Calculated properties

CaNiIn2, (001) film, about 8 Å thick
functional: GGA-PBEsol
DOS near E_F (about ±0.2 eV): 0.691 states/eV per atom

(10-10) Ga4In3Ge2 surface (space group P-62m, hexagonal), 18.8 Å thick film
functional: optB88-vdW
DOS near E_F (about ±0.2 eV): 0.409 states/eV per atom

CuRu2NbTa2 (space group P4mm, tetragonal)
functional: r²SCAN+SOC
DOS near E_F (about ±0.2 eV): 0.631 states/eV per atom

ZrRh3Zn2 (space group P-3m1), (10-10) surface, 3.8 Å film
functional: HSE03
remark: doubtful
DOS near E_F (about ±0.2 eV): 0.555 states/eV per atom

Ti2AlO5 (space group Cmcm), (001) surface, 4.8 Å film
functional: DFT-LDA
DOS near E_F (about ±0.2 eV): 0.624 states/eV per atom

(11-20) In2IrBa surface (space group R3m, rhombohedral), 4.7 Å thick film
functional: GGA-PBEsol
DOS near E_F (about ±0.2 eV): 0.744 states/eV per atom

(10-10) Cu2RhMg3 surface (space group P-3m1, trigonal), 7.6 Å thick film
functional: r²SCAN
DOS near E_F (about ±0.2 eV): 0.344 states/eV per atom

Ru3VGe2 (space group P4/mmm, tetragonal)
functional: r²SCAN
DOS near E_F (about ±0.2 eV): 0.350 states/eV per atom
electron spin polarization in an energy window around E_F: 63.16 %
largest local magnetic moment (spin contribution): 1.091 Bohr magnetons

LaRhGe (space group P63/mmc), (11-20) surface, 8.5 Å film
functional: r²SCAN+SOC
DOS near E_F (about ±0.2 eV): 0.590 states/eV per atom

PtCa2P, thin film exposing the (010) face, ≈9-Å-thick layer, indices in the ordered crystal's lattice basis
functional: optB88-vdW
DOS near E_F (about ±0.2 eV): 0.530 states/eV per atom

Al4Ag5 (space group I4/mmm, tetragonal)
functional: vdW-DF-cx
DOS near E_F (about ±0.2 eV): 0.351 states/eV per atom

(001) Cd2Hg surface (space group I4/mmm, tetragonal), 4.3 Å thick film
functional: GGA-PBEsol
DOS near E_F (about ±0.2 eV): 0.510 states/eV per atom

Ag4Al7 (space group C2/m), (001) surface, 13.1 Å film
functional: DFT-LDA
DOS near E_F (about ±0.2 eV): 0.378 states/eV per atom

(11-20) NbHf3N4 surface (space group R-3m, rhombohedral), 6.3 Å thick film
functional: GGA-PBEsol
DOS near E_F (about ±0.2 eV): 0.519 states/eV per atom

(100) AlIr2NbCa surface (space group I-4m2, tetragonal), 8.3 Å thick film
functional: r²SCAN+rVV10
DOS near E_F (about ±0.2 eV): 0.733 states/eV per atom

(010) Ir2Si surface (space group Pnma, orthorhombic), 4.0 Å thick film
functional: r²SCAN+SOC
DOS near E_F (about ±0.2 eV): 0.954 states/eV per atom